First-principles data

Zn3Be2S5 (#119), (101) facet / r2SCAN meta-GGA / surface formation energy: 0.68 J/m²